Relaxed structures from a DFT study of Fe on Ga's site at the As core of the perfect 60° dislocation in GaAs (F-43m)

They can include metastable forms and reference structures, such as a clean host or a free molecule. Learned potentials proposed many of the starting structures, and made any amorphous part.

The defect in the dipole's cell (As288FeGa287, charge +1, net moment 4 μB), relaxed in r2SCAN:
576
Lattice="18.9511 -19.7375 -0.8986 22.6495 19.7375 0.508 0 0 16.0337" pbc="T T T"
As 24.816 -0.432 -0.217
As 23.008 -3.706 0.024
Ga 18.324 -2.874 0.011
Ga 25.316 -2.868 0.024
Ga 23.176 -6.169 0.149
As 16.084 -3.746 0.101
As 20.67 -16.859 0.19
Ga 23.05 -16.037 0.179
As 23.199 -13.566 0.225
Ga 25.56 -12.771 0.245
As 25.609 -10.277 0.232
Ga 20.926 -9.45 0.225
As 20.868 -6.988 0.171
As 27.956 -6.912 0.216
Ga 16.259 -6.191 0.232
As 30.337 -3.429 0.195
Ga 16.131 -16.033 0.259
As 16.279 -13.578 0.321
Ga 18.582 -12.737 0.261
As 18.622 -10.28 0.268
Ga 27.951 -9.429 0.281
Ga 30.3 -5.984 0.279
Ga 14.066 -9.482 0.384
As 14.004 -7.057 0.392
As 11.165 -0.675 0.443
As 11.783 -10.293 0.504
Ga 11.651 -3.042 0.455
Ga 32.883 -2.735 0.493
Ga 9.464 -6.379 0.613
As 40.479 -0.435 0.635
As 7.155 -7.057 0.715
As 9.469 -3.992 0.742
As 33.514 -0.316 0.73
Ga 35.928 0.445 0.684
As 36.47 2.869 0.829
Ga 5.172 -2.858 0.866
As 5.747 -0.443 1.05
Ga 1.272 0.437 0.996
Ga 32.141 3.964 1.002
Ga 34.445 7.037 0.954
Ga 8.153 0.362 1.088
As 8.838 2.763 1.142
As 29.906 3.101 1.14
As 32.132 6.353 1.054
Ga 27.562 7.067 1.236
Ga 29.811 10.271 1.156
Ga 11.363 3.471 1.292
As 11.318 6.018 1.266
Ga 13.654 6.938 1.339
As 13.66 9.456 1.284
As 27.52 9.488 1.251
Ga 22.974 10.281 1.348
Ga 25.331 13.588 1.331
Ga 25.443 3.74 1.416
As 18.407 6.159 1.417
As 25.312 6.185 1.353
Ga 20.713 6.986 1.408
As 20.67 9.447 1.377
Ga 16.006 10.28 1.353
As 23.029 12.738 1.374
As 16.069 12.767 1.355
Ga 18.431 13.562 1.392
As 18.637 16.026 1.449
As 25.507 16.041 1.406
Ga 21.016 16.869 1.447
As 16.253 2.845 1.483
As 23.207 2.86 1.512
Ga 18.557 3.695 1.505
As 14.448 -0.527 1.612
Ga 16.68 0.4 1.7
Ga 23.61 0.421 1.744
As 21.35 -0.438 1.766
As 28.269 -0.356 1.786
As 19.508 -3.712 2.038
Ga 21.786 -2.879 1.998
As 26.598 -3.652 2.074
Ga 14.931 -2.924 2.097
Ga 28.947 -2.768 2.129
Ga 30.273 0.897 2.073
As 17.215 -16.879 2.246
Ga 19.551 -16.023 2.204
Ga 22.044 -12.736 2.231
As 22.092 -10.268 2.229
Ga 24.422 -9.452 2.226
As 17.413 -7.008 2.237
As 24.384 -6.975 2.169
Ga 19.692 -6.168 2.168
Ga 26.712 -6.132 2.195
As 19.714 -13.563 2.255
Ga 15.184 -12.73 2.341
As 29.118 -10.308 2.303
Ga 17.481 -9.457 2.279
As 31.477 -6.879 2.313
As 15.198 -10.294 2.373
Ga 12.869 -6.281 2.422
As 12.758 -3.869 2.426
Ga 10.636 -9.531 2.53
Ga 33.857 -6.117 2.454
As 34.023 -3.633 2.502
As 10.61 -7.13 2.588
Ga 36.464 -2.859 2.559
Ga 39.386 0.422 2.649
Ga 6.068 -6.217 2.744
As 36.997 -0.43 2.67
As 6.156 -3.784 2.842
Ga 8.454 -3.101 2.785
Ga 32.583 0.727 2.778
Ga 35.471 3.785 2.854
As 35.544 6.207 2.935
As 2.288 -0.416 3.024
Ga 4.658 0.444 3.04
As 33.179 3.083 2.974
As 9.058 -0.736 3.092
As 5.213 2.869 3.095
Ga 7.652 3.635 3.134
Ga 30.996 7.106 3.081
As 30.962 9.508 3.137
Ga 28.762 3.895 3.162
As 7.762 6.122 3.164
As 28.718 6.303 3.222
Ga 10.139 6.902 3.245
As 12.668 2.718 3.337
As 24.111 9.454 3.344
Ga 12.488 10.329 3.266
Ga 26.392 10.299 3.272
As 26.422 12.736 3.318
As 26.595 2.911 3.426
Ga 14.99 3.648 3.443
As 14.879 6.132 3.367
As 21.881 6.16 3.417
Ga 17.208 6.973 3.406
Ga 24.16 7.005 3.361
As 17.18 9.449 3.366
Ga 19.51 10.267 3.381
As 19.572 12.732 3.395
Ga 21.901 13.566 3.387
As 22.1 16.024 3.448
Ga 24.433 16.889 3.423
Ga 13.149 0.257 3.498
As 19.762 2.861 3.534
Ga 22.038 3.705 3.501
Ga 20.153 0.416 3.735
Ga 27.035 0.496 3.737
As 17.89 -0.44 3.751
As 24.81 -0.432 3.794
As 23.004 -3.707 4.034
Ga 18.333 -2.875 4.026
Ga 25.312 -2.868 4.034
As 16.096 -3.746 4.118
As 20.651 -16.856 4.206
Ga 23.025 -16.018 4.2
As 23.19 -13.553 4.24
As 25.606 -10.267 4.244
Ga 20.926 -9.453 4.235
As 20.866 -6.989 4.182
As 27.956 -6.914 4.223
Ga 16.263 -6.19 4.244
Ga 23.174 -6.171 4.159
As 30.339 -3.429 4.203
Ga 16.136 -16.035 4.268
As 16.28 -13.579 4.332
Ga 25.551 -12.755 4.26
Ga 18.584 -12.739 4.271
As 18.62 -10.281 4.28
Ga 27.952 -9.432 4.287
Ga 30.3 -5.985 4.287
Ga 14.07 -9.488 4.396
As 14.012 -7.066 4.407
Ga 11.64 -3.033 4.438
As 11.128 -0.661 4.421
As 11.787 -10.3 4.508
Ga 32.887 -2.735 4.501
Ga 9.467 -6.389 4.618
As 7.156 -7.064 4.72
As 9.467 -4.005 4.739
As 40.437 -0.435 4.656
As 33.525 -0.317 4.737
Ga 35.941 0.444 4.691
As 36.474 2.869 4.838
Ga 5.158 -2.861 4.862
Ga 8.108 0.343 5.04
Ga 1.202 0.447 5.03
Ga 32.142 3.963 5.009
Ga 34.447 7.032 4.96
As 5.7 -0.442 5.052
As 8.817 2.747 5.144
As 29.906 3.101 5.147
As 32.133 6.351 5.061
Ga 27.561 7.065 5.244
Ga 29.81 10.265 5.163
Ga 11.348 3.463 5.29
As 11.313 6.011 5.272
Ga 13.651 6.932 5.345
As 13.656 9.452 5.291
As 27.519 9.485 5.259
Ga 25.326 13.583 5.337
Ga 25.442 3.738 5.424
As 18.403 6.156 5.424
As 25.311 6.183 5.361
Ga 20.711 6.983 5.415
As 20.667 9.444 5.385
Ga 16.002 10.276 5.361
Ga 22.971 10.279 5.356
As 23.024 12.736 5.381
As 16.064 12.764 5.364
Ga 18.425 13.559 5.402
As 25.497 16.036 5.412
As 16.248 2.843 5.49
As 23.206 2.859 5.52
Ga 18.553 3.692 5.513
As 18.625 16.023 5.46
Ga 20.999 16.866 5.462
As 14.427 -0.53 5.622
Ga 16.664 0.397 5.707
As 21.345 -0.438 5.785
As 28.271 -0.357 5.793
Ga 23.607 0.42 5.758
Ga 21.785 -2.879 6.012
As 19.505 -3.711 6.056
As 26.599 -3.654 6.081
Ga 14.927 -2.921 6.103
Ga 28.947 -2.769 6.136
Ga 30.276 0.895 6.071
Ga 19.547 -16.022 6.225
As 22.092 -10.268 6.242
Ga 24.422 -9.452 6.241
As 24.385 -6.975 6.179
Ga 19.691 -6.168 6.181
Ga 26.712 -6.133 6.203
As 17.212 -16.88 6.262
As 19.714 -13.562 6.27
Ga 22.043 -12.734 6.25
As 29.117 -10.311 6.311
Ga 17.479 -9.453 6.291
As 17.409 -7.003 6.253
As 31.476 -6.881 6.322
Ga 15.184 -12.728 6.353
As 15.196 -10.291 6.391
Ga 12.866 -6.276 6.425
As 12.75 -3.862 6.416
Ga 10.64 -9.547 6.534
Ga 33.856 -6.118 6.464
As 34.022 -3.634 6.513
As 10.616 -7.15 6.584
Ga 36.461 -2.859 6.574
Ga 6.063 -6.229 6.744
As 36.991 -0.431 6.69
Ga 39.377 0.423 6.681
As 6.141 -3.796 6.835
Ga 8.436 -3.121 6.77
Ga 32.585 0.727 6.782
Ga 35.471 3.786 6.863
As 35.544 6.209 6.946
As 2.262 -0.416 7.031
Ga 4.621 0.447 7.038
As 33.179 3.083 6.982
As 9.005 -0.745 7.056
As 5.2 2.868 7.102
Ga 7.639 3.637 7.131
Ga 30.996 7.101 7.088
As 30.963 9.502 7.143
Ga 28.762 3.893 7.17
As 7.757 6.122 7.171
As 28.717 6.3 7.23
As 12.661 2.72 7.341
Ga 10.136 6.899 7.252
Ga 12.487 10.326 7.274
Ga 26.388 10.294 7.278
As 26.416 12.73 7.324
As 26.596 2.909 7.434
Ga 14.987 3.648 7.45
As 14.876 6.13 7.374
As 21.879 6.157 7.424
Ga 17.206 6.971 7.414
Ga 24.158 7.001 7.369
As 17.178 9.447 7.374
As 24.107 9.45 7.352
Ga 19.508 10.265 7.389
As 19.57 12.73 7.403
Ga 21.898 13.563 7.395
Ga 24.425 16.887 7.43
Ga 13.129 0.264 7.51
As 19.759 2.859 7.542
Ga 22.035 3.701 7.509
As 22.094 16.022 7.457
Ga 27.039 0.495 7.744
As 17.858 -0.439 7.77
As 24.816 -0.433 7.801
Ga 20.132 0.412 7.75
As 23.009 -3.707 8.043
Ga 18.318 -2.872 8.039
Ga 25.316 -2.869 8.042
As 16.073 -3.733 8.138
As 20.659 -16.857 8.224
Ga 23.037 -16.03 8.226
Ga 20.926 -9.45 8.245
As 20.869 -6.989 8.19
As 27.956 -6.915 8.231
Ga 23.177 -6.17 8.168
As 30.337 -3.43 8.211
Ga 16.132 -16.034 8.28
As 16.279 -13.58 8.342
As 23.195 -13.562 8.255
Ga 25.556 -12.77 8.278
Ga 18.582 -12.738 8.282
As 18.621 -10.281 8.288
As 25.608 -10.276 8.256
Ga 27.951 -9.432 8.296
Ga 16.252 -6.18 8.259
Ga 30.3 -5.985 8.295
Ga 14.062 -9.474 8.411
As 13.996 -7.044 8.426
Ga 11.627 -3.033 8.425
As 11.07 -0.666 8.376
As 11.783 -10.294 8.523
Ga 32.883 -2.735 8.51
Ga 9.469 -6.426 8.609
As 7.152 -7.075 8.721
As 9.473 -4.047 8.703
As 40.457 -0.435 8.678
As 33.515 -0.316 8.747
Ga 35.929 0.446 8.704
As 36.47 2.869 8.849
Ga 5.155 -2.875 8.858
As 5.661 -0.445 9.044
Ga 8.017 0.394 8.957
Ga 32.142 3.964 9.018
Ga 34.447 7.036 8.972
Ga 1.236 0.443 9.067
As 8.806 2.755 9.145
As 32.133 6.352 9.071
As 29.907 3.102 9.156
Ga 29.808 10.256 9.168
Ga 11.345 3.464 9.292
As 11.31 6.011 9.283
Ga 27.56 7.061 9.251
As 13.656 9.452 9.3
As 27.516 9.48 9.265
Ga 25.324 13.581 9.343
Ga 25.442 3.737 9.432
As 18.402 6.153 9.432
As 25.31 6.181 9.369
Ga 13.651 6.931 9.354
Ga 20.71 6.981 9.423
As 20.666 9.442 9.393
Ga 16.003 10.276 9.37
Ga 22.97 10.277 9.363
As 23.022 12.734 9.389
As 16.066 12.764 9.373
Ga 18.428 13.56 9.412
As 25.492 16.035 9.418
As 16.243 2.843 9.498
As 23.206 2.858 9.528
Ga 18.553 3.688 9.521
As 18.631 16.024 9.472
Ga 21.007 16.868 9.478
As 14.341 -0.512 9.677
Ga 16.617 0.393 9.729
As 21.351 -0.44 9.785
As 28.271 -0.357 9.802
Ga 23.611 0.42 9.761
Ga 21.787 -2.88 10.017
As 19.508 -3.712 10.059
As 26.601 -3.654 10.09
Ga 14.9 -2.904 10.128
Ga 28.948 -2.768 10.145
Ga 30.273 0.898 10.086
Ga 19.547 -16.02 10.236
As 22.093 -10.267 10.25
Ga 24.423 -9.452 10.248
As 24.387 -6.975 10.187
Ga 19.693 -6.168 10.187
Ga 26.714 -6.133 10.211
As 17.212 -16.88 10.271
As 19.714 -13.561 10.278
Ga 22.043 -12.733 10.258
As 29.119 -10.307 10.319
Ga 17.48 -9.455 10.297
As 17.412 -7.006 10.255
As 31.477 -6.878 10.33
Ga 15.182 -12.728 10.36
As 15.197 -10.292 10.393
Ga 12.843 -6.248 10.446
As 12.707 -3.816 10.447
Ga 33.857 -6.116 10.472
As 34.022 -3.632 10.521
Ga 10.635 -9.535 10.551
As 10.599 -7.134 10.608
Ga 36.462 -2.858 10.582
Ga 6.06 -6.243 10.747
Ga 8.442 -3.209 10.735
As 36.989 -0.429 10.697
Ga 39.375 0.423 10.688
As 6.135 -3.813 10.831
Ga 32.581 0.728 10.795
As 9.044 -0.827 10.857
Ga 35.469 3.787 10.873
As 33.177 3.084 10.992
As 35.542 6.209 10.955
As 2.329 -0.418 11.063
Ga 4.732 0.419 11.113
As 5.231 2.857 11.125
Ga 30.996 7.106 11.098
Ga 7.681 3.603 11.185
Ga 28.762 3.895 11.178
As 7.77 6.103 11.189
As 28.717 6.302 11.239
As 30.96 9.508 11.154
Ga 10.139 6.906 11.266
Ga 12.489 10.33 11.282
Ga 26.387 10.289 11.285
As 26.414 12.723 11.328
As 12.652 2.776 11.375
As 26.596 2.911 11.442
As 14.88 6.139 11.385
As 21.879 6.157 11.433
Ga 17.212 6.974 11.423
Ga 24.158 7 11.377
As 24.107 9.448 11.36
As 17.182 9.45 11.383
Ga 19.512 10.267 11.398
As 19.576 12.733 11.413
Ga 21.906 13.566 11.406
Ga 24.448 16.892 11.449
Ga 15.004 3.658 11.463
Ga 22.037 3.702 11.517
As 22.111 16.025 11.47
Ga 13.111 0.356 11.616
As 19.76 2.86 11.551
Ga 20.145 0.414 11.746
As 17.878 -0.442 11.757
As 24.816 -0.433 11.809
Ga 27.039 0.496 11.752
As 23.009 -3.707 12.05
Ga 18.325 -2.875 12.041
Ga 25.316 -2.869 12.05
As 16.083 -3.744 12.129
As 20.662 -16.858 12.228
Ga 23.041 -16.026 12.224
As 20.869 -6.989 12.197
As 27.957 -6.913 12.24
Ga 23.177 -6.17 12.175
As 30.338 -3.429 12.22
Ga 16.131 -16.033 12.287
As 16.279 -13.578 12.348
As 23.197 -13.558 12.259
Ga 25.56 -12.765 12.281
Ga 18.582 -12.737 12.289
As 18.622 -10.28 12.295
As 25.609 -10.273 12.262
Ga 20.926 -9.451 12.252
Ga 27.953 -9.431 12.305
Ga 16.257 -6.191 12.259
Ga 30.3 -5.985 12.304
As 10.921 -0.664 12.343
Ga 14.063 -9.48 12.41
As 14 -7.052 12.418
As 11.782 -10.294 12.532
Ga 11.558 -3.068 12.49
Ga 32.883 -2.735 12.519
Ga 9.452 -6.402 12.639
As 7.141 -7.066 12.739
As 40.459 -0.433 12.681
Ga 35.929 0.446 12.712
As 9.397 -4.012 12.765
As 33.516 -0.316 12.756
Ga 5.216 -2.84 12.868
As 36.47 2.869 12.857
As 6.018 -0.482 13
Fe 8.562 0.221 13.01
Ga 32.141 3.965 13.027
Ga 34.445 7.037 12.981
Ga 1.238 0.439 13.062
As 32.132 6.353 13.08
As 8.917 2.685 13.156
As 29.905 3.104 13.165
Ga 29.806 10.263 13.181
Ga 11.341 3.53 13.332
As 11.331 6.053 13.297
Ga 27.56 7.063 13.261
As 13.664 9.465 13.309
As 27.515 9.483 13.276
Ga 25.443 3.738 13.441
As 18.406 6.158 13.442
As 25.31 6.183 13.378
Ga 13.665 6.952 13.368
Ga 20.714 6.985 13.433
As 20.672 9.447 13.402
Ga 16.009 10.284 13.379
Ga 22.977 10.282 13.373
As 23.036 12.74 13.398
As 16.07 12.77 13.381
Ga 18.431 13.563 13.42
Ga 25.342 13.589 13.353
As 25.542 16.043 13.423
As 16.251 2.848 13.511
As 23.207 2.859 13.537
Ga 18.558 3.694 13.531
As 18.634 16.027 13.478
Ga 21.011 16.869 13.483
As 14.408 -0.522 13.643
Ga 16.66 0.402 13.708
As 21.352 -0.439 13.79
As 28.271 -0.356 13.81
Ga 23.612 0.421 13.769
Ga 21.787 -2.879 14.023
As 19.508 -3.713 14.064
As 26.6 -3.653 14.098
Ga 14.913 -2.929 14.111
Ga 30.273 0.899 14.093
Ga 19.548 -16.019 14.236
As 24.386 -6.975 14.195
Ga 19.693 -6.169 14.193
Ga 26.713 -6.132 14.22
Ga 28.948 -2.768 14.153
As 17.212 -16.879 14.276
As 19.714 -13.56 14.284
Ga 22.043 -12.733 14.262
As 22.093 -10.266 14.257
As 29.119 -10.301 14.331
Ga 17.48 -9.456 14.304
Ga 24.423 -9.451 14.255
As 17.413 -7.008 14.261
As 31.478 -6.876 14.339
Ga 15.182 -12.727 14.366
As 15.196 -10.291 14.398
Ga 12.857 -6.271 14.439
As 12.73 -3.849 14.446
Ga 33.858 -6.115 14.481
As 34.022 -3.632 14.529
Ga 10.634 -9.531 14.558
As 10.603 -7.129 14.616
Ga 36.462 -2.858 14.588
As 36.99 -0.429 14.704
Ga 39.376 0.423 14.69
Ga 6.071 -6.21 14.771
Ga 8.451 -3.076 14.827
Ga 32.58 0.728 14.802
As 6.157 -3.772 14.87
Ga 35.468 3.787 14.881
As 2.387 -0.421 15.018
Ga 4.825 0.409 14.996
As 33.177 3.084 14.999
As 35.542 6.21 14.963
As 5.255 2.856 15.102
Ga 7.7 3.603 15.127
Ga 30.996 7.107 15.107
As 9.117 -0.705 15.157
Ga 28.762 3.895 15.188
As 7.777 6.104 15.181
As 28.718 6.303 15.248
As 30.961 9.509 15.163
Ga 10.142 6.914 15.276
Ga 12.49 10.333 15.293
Ga 26.393 10.301 15.297
As 26.425 12.739 15.345
As 12.668 2.733 15.361
As 14.883 6.137 15.394
As 21.882 6.161 15.442
Ga 17.212 6.977 15.433
Ga 24.161 7.005 15.386
As 17.184 9.453 15.391
As 24.112 9.455 15.37
Ga 19.514 10.27 15.406
As 19.58 12.735 15.42
Ga 21.91 13.569 15.411
Ga 24.466 16.895 15.437
As 26.596 2.911 15.451
Ga 14.99 3.653 15.474
Ga 22.039 3.705 15.526
As 22.123 16.027 15.47
Ga 13.157 0.274 15.551
As 19.763 2.861 15.56
As 17.879 -0.438 15.764
Ga 20.147 0.414 15.752
Ga 27.039 0.497 15.761
